Computed values

| Crystal | Case | Theory | Remark | Initial-state gallium 1s core-electron binding energy minus its mean value in the film without defects [eV] | Ga 1s BE shift (initial state only, same atom, defective minus pristine) [eV] |
|---|---|---|---|---|---|
| amorphous multicomponent oxide with In, Ga and Zn cations in a mole ratio of 2:2:1 | Ga atom (bonded to 4 O; 2.27 Å from the defect) at interstitial H (charge +1; as a hydroxyl; nearest metals Ga at 2.3 Å, Ga at 2.3 Å, Zn at 2.4 Å, Zn at 2.5 Å and In at 2.6 Å) | DFT-r2SCAN | not checked against measurements; a learned potential made the glass; includes a lasting rearrangement of the glass; without the cell's charged background, about 0.2 eV higher per unit of positive charge; with the core hole its sign may differ | 0.34 | 0.10 |